First-principles data

| crystal | symmetry | case | functional | remark | E_form [eV] |
|---|---|---|---|---|---|
| monoclinic Sn3Zr2S3Se7 | Cm, #8 | neutral S-site vacancy (next to 1 Sn and 2 Zr), 30-atom cell, from the pure elements | r2SCAN meta-GGA | doubtful: it includes the strain energy of another functional's geometry | 2.31 |
| tetragonal Rh4WMg3 | I4/mmm, #139 | neutral antisite Rh on the W sublattice, 32-atom cell, from the pure elements | r²SCAN+SOC | doubtful: it includes the strain energy of another functional's geometry | 0.91 |
| cubic RuHfSb | F-43m, #216 | neutral antisite Sb on the Ru sublattice, 24-atom cell, from the pure elements | PET-OMat-S (machine-learned potential) | - | 0.94 |
| orthorhombic VTi3C3 | Cmcm, #63 | neutral C-site vacancy (site 1 of 2), 28-atom cell, from the pure elements | HSE06 hybrid DFT | doubtful: it includes the strain energy of another functional's geometry | 2.51 |
| orthorhombic ordered Mg0.75Cd0.25F2 | Cmmm, #65 | neutral Mg-site vacancy (site 2 of 2), 24-atom cell, from the pure elements | SevenNet-l3i5 (machine-learned potential) | - | 12.17 |
| tetragonal ordered Mg0.5Zn0.5Pd | I4/mmm, #139 | neutral Zn-site vacancy, 32-atom cell, from the pure elements | MS0 | doubtful: it includes the strain energy of another functional's geometry | 2.13 |
| hexagonal VNbCSn | P-6m2, #187 | neutral Nb-site vacancy, 32-atom cell, from the pure elements | HSE06 hybrid DFT | doubtful: it includes the strain energy of another functional's geometry | 2.90 |
| rhombohedral Bi3La8Te4Se | R-3m, #166 | neutral La-site vacancy (next to 3 Bi and 3 Te), 32-atom cell, from the pure elements | DFT (PBEsol) | - | 2.59 |